Calculated properties

According to r²SCAN, a Ga atom (bonded to 4 O; 3.10 Å from the defect) at interstitial H (charge +1; as a hydroxyl; nearest metals In at 2.5 Å, In at 2.6 Å, In at 2.8 Å, Ga at 3.1 Å and In at 3.1 Å) in a-InGaZnO (In:Ga:Zn = 4:1:1) (remark: not checked against measurements; a learned potential made the glass; without the cell's charged background, about 0.2 eV higher per unit of positive charge; with the core hole its sign may differ) has a ΔEB(Ga 1s, initial state) with respect to the pristine-film Ga average of -0.04 eV and a Ga 1s binding energy shift in the initial-state approximation, relative to the same atom without the defect of 0.08 eV.